First-principles data

Ta2Si (I4/mcm), (103) surface | DFT-r2SCAN | surface formation energy: 2.9 J/m^2
alpha-P4S5 | r2SCAN+rVV10 | modulus of elasticity in shear: 8 GPa | Young modulus: 19 GPa
Ti5P3 (P63/mcm, No. 193) | DFT-r2SCAN (remark: the magnetic order is undecided) | total magnetic moment per atom: 0.1 μB/atom
Cd4Te3S (Pmm2, No. 25) | HSE06+D3 | calculated band-gap energy: 1.4 eV
GeTe2 (Fdd2) | DFT-HSE06 | calculated smallest valence-to-conduction band separation at the same k-point: 1.28 eV | calculated band-gap energy (incl. SOC): 1.04 eV; vs experimental value: GeTe2 (phase not stated): optical gap 0.7 eV (film, crystallised by annealing at 200 C, 100 nm thick, Tauc plot)
La3Pd5Si (Imma, No. 74) | r2SCAN+rVV10 | E_form: -0.9 eV per atom
Ni7Ir3 (C2/m) | DFT-r2SCAN | density: 13.83 g/cm^3 | energy relative to competing phases: 50 meV/atom | cohesive energy of the solid: 5.36 eV per atom | DOS at E_F: 1.22 per eV per atom
Nb2FeB2 (P4/mbm, No. 127), (201) facet | DFT-r2SCAN | E_ads(H) from r2SCAN: -0.93 eV | E_ads(N) from r2SCAN: -1.94 eV | r2SCAN-calculated ΔΔE_ads(H − N): 1.009 eV
TlScZrSe5 (Cmcm, No. 63), light: sun, lifetime: 1, gap: HSE06, bands: semilocal | a photovoltaic cell's simulation (drift-diffusion, with HSE06's gap and AMSET on r2SCAN's bands) | PCE under solar illumination: 9.5 % | Voc (solar illumination): 0.50 V | short-circuit responsivity under the solar spectrum: 274 mA/W | FF under sunlight: 69 %
HfMn3 (P3m1) | DFT-r2SCAN | total magnetic moment per atom: 0.0 μB/atom
Cu2CdSnSeS3 (Cm, No. 8), P interstitial defect (P_i) | the study of a defect (r2SCAN, against HSE06's band edges) | defect formation energy at mid-gap under the most favorable growth conditions: 2.80 eV | energy to form the interstitial from its elemental reservoir at a mid-gap Fermi level: 2.69 eV
VMo2O6 (P42/mnm, No. 136), neutral vanadium vacancy (Vac_V), V-rich | DFT-r2SCAN | defect formation energy: 4.9 eV
FeSbSe (P21/c, No. 14) | the study of doping limits (r2SCAN+rVV10, against HSE06's band edges) | depth of the n-type pinning level below the bottom of the conduction band: -0.168 eV | p-type Fermi-level pinning energy above the valence-band maximum: 0.06 eV
Sc5MgCo4 (P4/mmm) | DFT-r2SCAN | modulus of elasticity in shear: 53 GPa | Young modulus: 130 GPa
MgGa2SiN4 (I-42m), interstitial C | the study of a defect in HSE06 (with r2SCAN's lattice and size correction) | depth of the defect donor level from the conduction band edge (HSE06 hybrid functional): 1.35 eV | defect acceptor charge transition level (CTL) relative to E_V from the HSE06 hybrid functional: 3.28 eV | deepest defect transition level measured from the nearer of the VBM and CBM (HSE06): 1.59 eV
TiTaN3 (Pnma, No. 62) | DFT-HSE06 | E_form: -1.2 eV per atom
jadeite (NaAlSi2O6) (C2/c, No. 15) | r2SCAN+rVV10 | density: 3.37 g/cm^3 | energy relative to competing phases: -29 meV/atom | cohesive energy of the solid: 6.22 eV per atom; vs experimental value: density 3.33 g/cm³ (jadeite, polycrystal, natural jade)
Na2CdSnS4 (I-42m, No. 121), (001) facet | r2SCAN+rVV10 | surface formation energy: 0.5 J/m^2
Sr12Co10O27 (P1, No. 1) | DFT-r2SCAN (remark: the magnetic order is undecided) | total magnetic moment per atom: 0.1 μB/atom
MgAl2O4 spinel, neutral O vacancy (VO) | DFT-r2SCAN | change in net spin moment caused by a single vacancy: 0.00 μ_B
Sm2(CN2)3 (C2/m, No. 12) | r2SCAN+rVV10 | modulus of elasticity in shear: 41 GPa | Young modulus: 108 GPa
Ti2CuIn (P4/mmm, No. 123) | r2SCAN+rVV10 | K_0: 118 GPa
thortveitite-type Ni2As2O7 | r2SCAN+U | equilibrium crystal shape (ECS) elongation: 1.337 | flatness of the equilibrium crystal shape: 1.11 | largest {hkl} Wulff area fraction: 42 % | area-weighted mean surface energy from the Wulff construction: 0.77 J/m^2 | formation energy of a 5-nanometer particle: -1.307 eV per atom | sphericity Ψ of the equilibrium particle shape: 0.91
AgHg2BS4 (I-4, No. 82) | NEVPT2 | Co²⁺ ⁴A_2 → ⁴T_1(F) transition energy: 0.797 eV | energy of the ⁴T_1(⁴P) absorption band of Co²⁺: 2.34 eV